Q: What does r²SCAN give for N4Re2Zn in P63/mmc (elements: metals)?
A: The lowest formation energy of an AB + BA antisite defect pair is 7.13 eV.

Task: estimate the r²SCAN result for LuInF6 in P21/m.
Answer: average volume per atom 12 A^3/atom

Task: estimate the HSE06 result for Bi5Cl4I4La3O8 in Pmm2.
Answer: calculated band gap 2.7 eV

Q: What does r²SCAN give for As2KNi4 (0001) in R-3m (slab: large)?
A: The energy of hydrogen adsorption with the regularized-restored SCAN (r²SCAN) functional is -0.08 eV, the DFT-r2SCAN CO adsorption energy is -0.50 eV and the difference in adsorption energy (H minus CO) at the r2SCAN level is 0.42 eV.

Q: What does r²SCAN give for a neutral N-site vacancy (VN) in B4CN3Rb in Pccn?
A: The ΔM_tot per vacancy is 1 μB.

Task: estimate the r²SCAN result for CsISn15Te15 in P1.
Answer: formation energy per atom -0.3 eV per atom

Task: estimate the r²SCAN result for N5Sc3Ti3 in C2/m.
Answer: average volume per atom 11 A^3/atom

Task: estimate the r²SCAN result for F16SeW3 in P1.
Answer: calculated minimum direct band gap 1.92 eV

Q: What does r²SCAN give for InMnPd2 (110) in Fm-3m?
A: The electron work function is 4.4 eV.

Task: estimate the HSE06 result for GeO3Tl2 in Pnma.
Answer: calculated band gap 3.3 eV

Q: What does r²SCAN give for CuAl2-type diiron boride (211)?
A: The electron work function is 4.7 eV.
As measured, Fe2B (I4/mcm) has a work function of 3.3 eV.

Task: estimate the r²SCAN result for ordered CoSe0.5S1.5 in P212121.
Answer: K0 109 GPa